Simulation summary

According to DFT (LDA), tetragonal P42/nmc Hf₀.₅Zr₀.₅O₂ with Al substituting 6.25% of the cation sites and charge-compensating vacancies on 1.56% of the O sites (epitaxially strained to the (001) plane of the polar phase at 0% biaxial strain, in its own lowest-energy orientation, single Hf₁₅Zr₁₅Al₂O₆₃ SQS) (remark: not checked against measurements; the tetragonal cell is distorted, and is tetragonal only on average) has a calculated energy gap (counting any defect levels) of 4.07 eV.